First-principles data

The reaction N-H* + Ge(OEt)4 → N-Ge(OEt)3* + EtOH (first ligand exchange) on (0001)-oriented beta-Si3N4 with surface concentrations of 6.0 NH2/nm2 and 6.0 NH/nm2 (calculated in a cell of 1.50 square nanometers) was studied in HSE06-D3(BJ)//r²SCAN+rVV10, where its lowest unoccupied level of the slab (after the step, with any gaseous product gone, relative to vacuum) equals -0.71 eV.

The etch step (*Ge)Ge(OH)3 + H2O(g) → *GeH + Ge(OH)4(g) (H2O breaking the last Ge-Ge back bond) on Ge(111) with a monolayer of H (one on each outermost Ge atom) (computational cell spanning 1.25 nm² in the surface plane) was studied in HSE06-D3(BJ)//r²SCAN+rVV10 (remark: its k-points omit Γ, so the gap may be too wide), where its lowest unoccupied level of the slab (after the step, with any gaseous product gone, relative to vacuum) equals -3.06 eV.

Within r²SCAN+rVV10, the reaction B(C2H5)3(g) + NH2* → NH(B(C2H5)2)* + C2H6(g) (exchange with a surface group; the two bonds swap partners) at a surface Al atom on otherwise H-covered AlN(0001) (H on three top atoms in four, a neighbouring Al bears H, 1.00 nm² cell) (remark: its k-points omit Γ, so the gap may be too wide; the surface rearranged as it relaxed) is found to have a lowest unoccupied level of the slab (after the step, with any gaseous product gone, relative to vacuum) of -3.19 eV.

Within HSE06-D3(BJ)//r²SCAN+rVV10, the reaction N-H* + Sn(NMe2)4 → N-Sn(NMe2)3* + HNMe2 (first ligand exchange) on Si(100)-(2×1), with one NH2 and one H on each dimer, and every NH2 on the same side of the row (1.18 nm² cell) (remark: its k-points omit Γ, so the gap may be too wide) is found to have a lowest unoccupied level of the slab (after the step, with any gaseous product gone, relative to vacuum) of -2.32 eV.